formula & space group & system & functional & computed bandgap [eV] & measured \\
\hline
copper indium ditelluride & Fdd2, #43 & - & DFT-HSE06 & 1.03 & CuInTe2 (chalcopyrite, I-42d): band gap 0.95 eV (298 K) \\
CaAuZn2 & Cmcm & (001) surface, 10.2 Å film & DFT-PBEsol & 0.00 & - \\
(101)-oriented Hf$_4$CuGa surface & P4/mcc, #124 & 4.0 Å film & DFT-r2SCAN & 0.00 & - \\
Sr$_4$Ag & I4/m, #87 & - & HSE12s & 0.00 & - \\
FrPbBi & Imm2, #44 & - & DFT-HSE06 & 0.96 & - \\
SbAt$_3$ & R$\bar{3}$, #148 & - & HSE03 & 1.77 & - \\
La6ZnIn5 & Cmmm & (100) surface, 8.2 Å film & DFT-HSE06 & 0.00 & - \\
Rb4I7Cl & Amm2 & - & DFT (LDA) & 1.22 & - \\